Calculated properties

ZrSi (zirconium monosilicide), thin (010)-oriented layer, thickness ≈ 8 Å, C substituted for the outermost Si
functional: PBE
mean nearest-neighbor separation: 2.152 Å
out-of-plane distance between the outermost atoms: 5.349 Å
substituent–host NN distance in the slab: 1.927 Å

(100)-oriented tetragonal ordered PbS₀.₈Se₀.₂ surface (space group I4/mmm), 4.2 Å thick film
functional: LDA
mean nearest-neighbor separation: 2.695 Å
extent of the slab's atomic coordinates along the surface normal: 2.439 Å
shortest interatomic distance: 2.675 Å

W2B (space group I4/mcm), (101) surface, 3.6 Å film
functional: PBE
mean nearest-neighbor separation: 2.173 Å
extent of the slab's atomic coordinates along the surface normal: 2.119 Å
shortest interatomic distance: 1.951 Å

zinc-blende CuCl (space group F-43m), (110) surface, 9.4 Å film
functional: PBEsol
mean nearest-neighbor separation: 2.256 Å
extent of the slab's atomic coordinates along the surface normal: 7.923 Å
shortest interatomic distance: 2.226 Å

(100)-oriented monoclinic ordered In₀.₄Ga₀.₆As surface (space group C2), 13.9 Å thick film
functional: PBEsol
mean nearest-neighbor separation: 2.520 Å
extent of the slab's atomic coordinates along the surface normal: 12.44 Å
shortest interatomic distance: 2.432 Å

rhombohedral PbCdTe₂ (space group R3m), two-dimensional crystal, 2L
functional: PBE+D3(BJ)
mean nearest-neighbor separation: 2.886 Å
out-of-plane distance between the outermost atoms: 13.75 Å
average interlayer spacing: 8.381 Å

(100)-oriented orthorhombic Hf₂CSi surface (space group Imm2), 6.2 Å thick film
functional: r2SCAN
mean nearest-neighbor separation: 2.164 Å
extent of the slab's atomic coordinates along the surface normal: 5.096 Å
shortest interatomic distance: 1.911 Å

InS (space group P63/mmc), sheet, 4 layers
functional: r²SCAN+D3(BJ)
mean nearest-neighbor separation: 2.520 Å
out-of-plane distance between the outermost atoms: 29.51 Å
average interlayer spacing: 8.127 Å

(001)-oriented tetragonal calcium tungstate surface, 11.5 Å thick film
functional: PBE
mean nearest-neighbor separation: 1.906 Å
extent of the slab's atomic coordinates along the surface normal: 10.56 Å
shortest interatomic distance: 1.781 Å

TaNi3 (space group Pmmn), (100) surface, 6.4 Å film
functional: PBE
mean nearest-neighbor separation: 2.508 Å
extent of the slab's atomic coordinates along the surface normal: 4.240 Å
shortest interatomic distance: 2.453 Å

(101)-oriented tetragonal indium monotelluride surface, 8.3 Å thick film
functional: PBE
mean nearest-neighbor separation: 2.899 Å
extent of the slab's atomic coordinates along the surface normal: 6.535 Å
shortest interatomic distance: 2.679 Å

Cd3Zn2S5 (space group Cm), (010) surface, 7.9 Å film
functional: PBEsol
mean nearest-neighbor separation: 2.357 Å
extent of the slab's atomic coordinates along the surface normal: 6.555 Å
shortest interatomic distance: 2.251 Å